DFT results

With B2GP-PLYP-D3(BJ)//ωB97X-D3(BJ), we obtain for gaseous Ga(NEt2)2 (name: bis(diethylamido)gallium) (remark: not checked against measurements) a vertical ionization energy of 6.54 eV, an adiabatic ionization energy of 5.56 eV, a vertical electron affinity of 0.88 eV, an adiabatic electron affinity of 1.53 eV and an anion vertical detachment energy of 1.87 eV.
With ωB97M-V//ωB97X-D3(BJ), we obtain for gaseous Hf(EtCp) (name: (ethylcyclopentadienyl)hafnium) (remark: not checked against measurements; spin-contaminated) a vertical ionization energy of 5.88 eV.
Calculations on gaseous ZnEtCl (name: chloro(ethyl)zinc) with ωB97M-V//ωB97X-D3(BJ) yield a vertical ionization energy of 10.22 eV.
With B2GP-PLYP-D3(BJ)//ωB97X-D3(BJ), we obtain for gaseous HfCl3(NEtMe) (name: trichloro(ethylmethylamido)hafnium) (remark: not checked against measurements) a vertical ionization energy of 9.08 eV, an adiabatic ionization energy of 8.49 eV, an adiabatic electron affinity of 0.49 eV and an anion vertical detachment energy of 1.51 eV.
With B2GP-PLYP-D3(BJ)//ωB97X-D3(BJ), we obtain for gaseous P(OEt)2 (name: diethoxophosphorus) (remark: not checked against measurements) a vertical ionization energy of 7.31 eV, an adiabatic ionization energy of 6.18 eV, a vertical electron affinity of 0.17 eV, an adiabatic electron affinity of 0.49 eV and an anion vertical detachment energy of 0.76 eV.
With ωB97M-V//ωB97X-D3(BJ), we obtain for gaseous TaCl4(OiPr) (name: tetrachloro(isopropoxo)tantalum) (remark: not checked against measurements) a vertical ionization energy of 10.79 eV, an adiabatic ionization energy of 9.64 eV, a vertical electron affinity of 1.90 eV, an adiabatic electron affinity of 2.23 eV and an anion vertical detachment energy of 2.55 eV.
Calculations on gaseous AlOF (name: fluorooxoaluminium) with CCSD(T)//ωB97X-D3(BJ) (remark: not checked against measurements) yield a vertical ionization energy of 10.62 eV, an adiabatic ionization energy of 10.35 eV, a vertical electron affinity of 1.04 eV, an adiabatic electron affinity of 1.57 eV and an anion vertical detachment energy of 2.18 eV.
With B2GP-PLYP-D3(BJ)//ωB97X-D3(BJ), we obtain for gaseous SiF2(OSiH3) (name: difluoro(siloxo)silicon) (remark: not checked against measurements) a vertical ionization energy of 9.59 eV, an adiabatic ionization energy of 7.83 eV, a vertical electron affinity of 1.25 eV, an adiabatic electron affinity of 2.13 eV and an anion vertical detachment energy of 3.18 eV.
Calculations on gaseous AlCl3(py) (name: trichloro(pyridine)aluminium) with PBE0-D3(BJ)//ωB97X-D3(BJ) (remark: not checked against measurements) yield a vertical ionization energy of 10.04 eV, an adiabatic ionization energy of 9.58 eV, a vertical electron affinity of 0.96 eV, an adiabatic electron affinity of 1.44 eV and an anion vertical detachment energy of 1.76 eV.
With r2SCAN-D4//ωB97X-D3(BJ), we obtain for gaseous Hf(NEt2) (name: (diethylamido)hafnium) (remark: not checked against measurements) a vertical ionization energy of 5.85 eV and an adiabatic ionization energy of 5.70 eV.
With B2GP-PLYP-D3(BJ)//ωB97X-D3(BJ), we obtain for gaseous Ta(NtBu)(NMe2)2 (name: (tert-butylimido)bis(dimethylamido)tantalum) (remark: not checked against measurements) a vertical ionization energy of 6.25 eV, an adiabatic ionization energy of 5.67 eV, a vertical electron affinity of 0.47 eV, an adiabatic electron affinity of 0.54 eV and an anion vertical detachment energy of 0.55 eV.
With ωB97M-V//ωB97X-D3(BJ), we obtain for gaseous TaOF (name: fluorooxotantalum) (remark: not checked against measurements; spin-contaminated) a vertical ionization energy of 8.34 eV, an adiabatic ionization energy of 8.23 eV, a vertical electron affinity of 1.45 eV and an adiabatic electron affinity of 1.67 eV.